Q: What does r2SCAN+rVV10 + harmonic transition-state theory on rescaled r2SCAN geometries and vibrations give for O diffusing interstitially in cobalt disilicide (Fm-3m, no. 225) (P_H$_2$O = P_H$_2$ = 1 bar, hypothetical dilute solution with compound formation suppressed) (remark: not checked against measurements; one saddle of the network is mostly a move of host atoms, with an assumed prefactor; one hop wasn't confirmed by a DFT saddle, so a barrier may be higher)?
A: The log₁₀ of the permeability Φ (atoms m⁻¹ s⁻¹) at 100 °C is -11.1, the log₁₀ of the permeability Φ (atoms m⁻¹ s⁻¹) at 400 °C is 3.2 and the log₁₀ of the permeability Φ (atoms m⁻¹ s⁻¹) at 800 °C is 10.0.

Q: What does r2SCAN+rVV10 give for the reaction H2O → OH* + H* (dissociative adsorption) on adsorbate-free Nb(110) (1.23 nm² surface cell) (remark: this method missed its lab check on barriers)?
A: The activation energy from the adsorbed state is 0.16 eV, the TS energy vs. separated reactants is -0.69 eV and the ΔE‡_rev is 2.61 eV.

Q: What does r2SCAN+rVV10 on rescaled rev-vdW-DF2 geometries give for an interstitial N impurity in the subsurface of Ru(10-15) (stepped) (N coverage 4.9 atoms/nm² (5 per cell), most weakly bound atom at its most stable site 2.15–4.3 Å below the surface, the rest staying adsorbed) (remark: the same calculation in rev-vdW-DF2 missed its lab check on pure metals)?
A: The E − E(N on surface) is 2.65 eV.

Q: What does RPBE give for an O vacancy near the interface of SiO$_2$ on Si$_{0.75}$Ge$_{0.25}$(001) strained to Si (0.9 Å into the Si0.75Ge0.25 from interface 1, total charge 0, reaction: Si-Si + HCl → Si-Cl + H-Si) (remark: one path at one site in one model; an end point may not be fully relaxed; more than one step, with one saddle converged; not checked against measurements)?
A: The forward activation energy is 0.61 eV and the energy of the transition state relative to the final state is 1.46 eV.

Q: What does HISS give for Sn on Y's site in cubic Y2O3 (Ia-3) (on the Y site with 6 O neighbours at a mean 2.28 Å, net spin 1 μB at charge 0 and 0 μB at charge -1) (remark: one charge is never the lowest (negative U); such values missed their lab check)?
A: The relaxation energy in charge state 0, from the equilibrium geometry of charge state -1 is 1.54 eV, the HR factor, q = 0, starting at the q = -1 geometry is 36, the ħΩ (charge 0, 0/-1 configuration coordinate) is 39 meV, the relaxation energy in charge state -1, from the equilibrium geometry of charge state 0 is 1.50 eV, the HR factor, q = -1, starting at the q = 0 geometry is 37 and the ħΩ (charge -1, 0/-1 configuration coordinate) is 36 meV.

Task: estimate the DFT (r2SCAN) result for an In atom (bonded to 6 O; 3.57 Å from the defect) at an O vacancy holding one H (charge +1; as H on metal; the missing O was bonded to 2 In, 1 Ga and 1 Zn; nearest metals Ga at 1.7 Å, In at 2.2 Å, In at 2.3 Å, Zn at 2.7 Å and Ga at 3.2 Å) in non-crystalline In–Ga–Zn oxide with [In]:[Ga]:[Zn] = 3:1:1 (remark: not checked against measurements; a learned potential made the glass; includes a lasting rearrangement of the glass; without the cell's charged background, about 0.2 eV higher per unit of positive charge; with the core hole its sign may differ).
Answer: In 1s XPS binding energy shift (initial-state approximation) referenced to the mean of all In sites in the defect-free film -0.31 eV and initial-state In 1s core-level shift (CLS) from the same atom's binding energy in the pristine structure -0.08 eV

Task: estimate the r2SCAN ΔSCF result for a Na atom occupying an In lattice site in zinc-blende indium phosphide (charge -2, atom: P with 3 In at 2.50 Å and 1 Na at 2.62 Å, 2.6 Å from the defect) (remark: such values missed their lab check, which had only other elements; one k-point can split like atoms by about 0.3 eV).
Answer: ΔBE(P 2p) vs. defect-free bulk -1.17 eV, initial-state component of the phosphorus 2p XPS chemical shift, referenced to the defect-free host -1.26 eV and ΔE$_B$(P 2p) due to final-state effects (vs. the pristine host) 0.09 eV

Task: estimate the LC-ωPBE-D3(BJ)/SMD//B3LYP-D4 result for hydrolysis of the Zr–O bond in the ZrO$_2$ cluster model Zr(OH)F$_2$-OZr(OH)$_3$ by H2O in aqueous solution (+3 explicit H2O, pure H2O, hydrolysis) (remark: this method missed its lab check; the change with temperature is unreliable; the metal has fewer neighbors than in many solids, so may react far more easily than its film; the metal may hold too few waters; ωB97M-V's barriers on metals are below measured ones; forms with a further bridge, which can be much lower, were left out).
Answer: common logarithm of the transition-state theory (TST) rate per bond per second in pure water at 80 °C 5.0 and common logarithm of the transition-state theory (TST) rate per bond per second in pure water at 160 °C 6.3

Task: estimate the HSE06 on r2SCAN geometries result for substitutional Sc on the Si site at the C-core 30° Shockley partial in silicon carbide (F-43m, no. 216) (Burgers vector 1/6⟨112⟩, line along ⟨110⟩, glide plane (111), core structure: glide set, with its core atoms paired along the line, one defect per 12.3 Å of line) (remark: the same calculation in r2SCAN missed its lab check in Si).
Answer: E$_b$ to the dislocation (E$_b$ > 0 attractive), E$_F$ − E$_{VBM}$ = 0.53 eV 1.76 eV and E$_b$ to the dislocation (E$_b$ > 0 attractive), E$_F$ − E$_{VBM}$ = 2.23 eV 1.23 eV

Q: What does hybrid DFT (HSE06) give for Zr on Al's site next to a vacancy of N in wurtzite AlN (P63mc) (charge 0, spin 1, about Cs symmetry, nucleus: Al with 4 N at 1.88 to 1.90 Å, 3.31 Å from the atom with the most spin, mean of 2 alike) (remark: the isotropic part lacks core polarization)?
A: The smallest-magnitude principal component of A(²⁷Al) is 4.22 MHz, the ²⁷Al principal hyperfine constant A$_{ii}$ (middle in magnitude) is 4.33 MHz and the largest-magnitude principal value of the ²⁷Al hyperfine tensor is 6.03 MHz.

Q: What does r2SCAN ΔSCF on r2SCAN+rVV10 geometries give for an N atom (bonded to 2 C and Zr, and to Zr of the surface; one of 2 alike) of intact adsorbed Zr(NEtMe)4 on bare monoclinic-phase ZrO$_2$ (-111) substrate (surface coverage 0.75 nm⁻²) (remark: not checked against measurements)?
A: The N 1s CLS vs. N bonded to 2 C and Zr in gaseous tetrakis(ethylmethylamido)zirconium(IV) is -0.15 eV, the initial-state part of the N 1s shift (relative to N bonded to 2 C and Zr in gaseous Zr(NEtMe)4) is 0.87 eV and the final-state (screening) part of the N 1s shift (relative to N bonded to 2 C and Zr in gaseous Zr(NEtMe)4) is -1.02 eV.

Q: What does PBEsol ΔSCF on r2SCAN+rVV10 geometries give for an N atom (bonded to 2 C and W) of intact adsorbed W(NtBu)2(NMe2)2 on adsorbate-free Mo(110) (surface coverage 0.65 nm⁻²) (remark: not checked against measurements; partly dissociated, with a bond stretched by over 18%; at best metastable, as a reacted form is lower)?
A: The core-level N 1s binding-energy shift (relative to N bonded to 2 C and W in gaseous W(NtBu)2(NMe2)2, after adding the adsorbate-free surface's work function) is -0.48 eV.

Q: What does r2SCAN+rVV10 give for a freestanding Hf$_{0.5}$Zr$_{0.5}$O$_2$ membrane with (010) faces and 6 cation layers, derived from the polar oIII polymorph (Pca2_1) (polar axis c, Hf and Zr in alternate planes, 2×1 cell, bare, doped with 1 Ge for Hf per 53 Å² cell, dopants in the middle layers) (remark: not checked against measurements)?
A: The average effective coordination number of Ge is 4.9, the mean distance from Ge to its bonded neighbours is 1.852 angstrom, the mean QTAIM charge of Ge is 2.47 e and the average bond vector change in regions remote from the dopants is 0.14 angstrom.

Task: estimate the r2SCAN+rVV10//rev-vdW-DF2 result for the reaction (MeCp)* → cyclo[C(CH$_2$)CHCHCHCH]* + H* on Ir(100) (remark: not checked against measurements).
Answer: energy of reaction with all species adsorbed separately -0.57 eV

Task: estimate the hybrid DFT (HSE06) result for La on Hf's site next to Ta on Hf's site in HfO2 (Pca21) (charge -3, spin 1/2, about C1 symmetry, nucleus: Hf with 7 O at 2.07 to 2.50 Å, 3.05 Å from the atom with the most spin) (remark: hardly checked against measurements for such a metal; the electron may be partly the host's own; the isotropic part lacks core polarization).
Answer: ¹⁷⁷Hf principal hyperfine coupling constant (smallest in magnitude) 23.6 MHz, intermediate-magnitude principal value of the ¹⁷⁷Hf hyperfine tensor 28.1 MHz and ¹⁷⁷Hf HFC principal value A$_{ii}$ (greatest in magnitude) 38.8 MHz

Task: estimate the HSE06-D3(BJ) on r2SCAN+rVV10 geometries result for a PtSe$_2$-supported ZrSSe layer (Se-Zr-S bottom to top) in AbC BcA registry (stacking sequence read from the bottom up, capital letters denote anions, lattice-matched by strain) (remark: not checked against measurements).
Answer: electrostatic potential jump from the vacuum below to the vacuum above 54.3 mV